Calculated properties

compound; space group; case; theory; theoretical VBM–CBM gap [eV]; experiment
BaYPt2; P4/mmm, no. 123; -; HSEsol+SOC; 0.00; -
Mg2NbAg3; P4/mmm, no. 123; at the lattice parameters of Mg2NbPd3; HSE06; 0.00; -
AgPbSeF; P4/nmm, no. 129; (001) biaxial strain, ε_∥ = -1.5%, ε_⊥ = 0; HSE06; 2.05; -
CuInS2; P-4m2, no. 115; at the lattice parameters of CuInSe2; HSE06; 0.81; unstrained CuInS2 (chalcopyrite, I-42d): band gap = 1.5 eV (298 K)
Pb3GeSn2S2Se4; Amm2, no. 38; -; HLE17; 0.68; -
ScInAl2N4; P-4m2; at 15 GPa; HSE06; 3.47; -
ScSbS; P4/nmm; -; vdW-DF-cx; 0.00; -
AlBAsSb; Pmm2, no. 25; -0.5% isotropic strain within the (001) plane; HSE06; 0.00; -
BaAu2SnSe4; I222, no. 23; -; HSE06; 1.60; -
Mg2TaN3; Cmc21, no. 36; -; GW (G₀W₀@r²SCAN); 4.58; -
SiSSe; C2/m; at 1 GPa; r²SCAN+D3(BJ); 2.33; -
Zr6CN5; P-31m, no. 162; -; LDA; 0.00; -
B2 TiRh; -; -; HSE06; 0.00; TiRh (phase not stated): band gap = 0 eV (a metal, no gap)
Ga2Al2B2Sb5P; C2, no. 5; -; evGW@r²SCAN; 0.51; -
NbRhCo4; F-43m, no. 216; -; HSEsol; 0.00; -
CuAlS2; P63/mmc; -; vdW-DF-C09; 1.35; CuAlS2 (chalcopyrite, I-42d): band gap = 3.35 eV